| formula | method | remark | E − E(Fm-3m) [meV atom⁻¹] |
|---|---|---|---|
| L12 AlCu3 | vdW-DF3-opt2 | doubtful: it includes the strain energy of another functional's geometry | -14.85 |